{"compound": "amorphous SiO₂ with 4.1×10¹⁴ OH/cm²", "system": "reaction O-[C8H11O2Si]* + HfCp(NMe2)3 → O-Hf(C5H5)(NMe2)2* + [C8H11O2Si]NMe2 (HfCp(NMe2)3 = (cyclopentadienyl)tris(dimethylamido)hafnium) at a full inhibitor layer of trimethoxy(phenyl)silane (bound by SiPh(OMe)3 + H* → SiC8H11O2* + CH4O; 2.1 per nm²), less one molecule per cell,, 1.45 nm² cell, gas at 10 Pa", "method": "transition-state theory on HSE06-D3(BJ)//r2SCAN+rVV10", "remark": "not checked against measurements; an unconfirmed saddle; one patch of a glass that a learned potential made; the reference layer relaxed to a lower form; the slab has a lower form; with estimated vibrations", "log10 of the rate constant of the reaction from the adsorbed state in s⁻¹ (250 °C)": -7.6}